- Ge2SeSnTe2 (11-20) (P3m1), 8.4 Å film: PW91 (remark: doubtful: it includes the strain energy of another functional's geometry) surface energy 0.22 J/m2
- AgRu (P-6m2), (11-20) surface, 5.4 Å film: RPBE (remark: doubtful: it includes the strain energy of another functional's geometry) surface energy 1.14 J/m2
- hexagonal gallium nitride (10-10), 8.3 Å film: r2SCAN meta-GGA (remark: doubtful: it includes the strain energy of another functional's geometry) surface energy 2.02 J/m2
- SiC (Imm2): GFN1-xTB (tight binding) electron effective mass 0.52 m₀ [observed: SiC (alpha, wurtzite, P63mc): electron mass 0.6 m_e (300 K)]
- Al2InP3 (P3m1): rVV10 DOS near EF (about ±0.2 eV) 0.366 states/eV per atom
- S2Se4Sn3 (P3m1): PBE+D3(BJ) lattice parameter along the a axis 3.778 angstrom, c 17.79 angstrom
- lead(II) oxide, atomically thin sheet: PBE+D3(BJ) ionization potential 4.78 eV
- ScSi2Sn2Sr (Amm2): DFT (PBEsol) lattice parameter along the a axis 6.371 angstrom, b lattice parameter 4.206 angstrom, c 10.18 angstrom, density 5.188 g/cm^3, mean distance to the closest neighbouring atom 2.876 angstrom, shortest interatomic distance d_min 2.843 angstrom
- MoSi4W (100) (Cmmm), 11.4 Å film: r2SCAN meta-GGA DOS near EF (about ±0.2 eV) 0.362 states/eV per atom
- merenskyite (palladium ditelluride): DFT (PBE) DOS near EF (about ±0.2 eV) 0.492 states/eV per atom
- B2 CaTl, neutral interstitial hydrogen atom (H_{i}), 32-atom cell, Tl-rich: r2SCAN meta-GGA energy of formation 0.30 eV
- BiSbTe3 (P2/m), atomically thin sheet, 2 layers: MACE-MPA-0 (machine-learned potential) (remark: doubtful: it includes the strain energy of another functional's geometry) cleavage energy 0.06 J/m2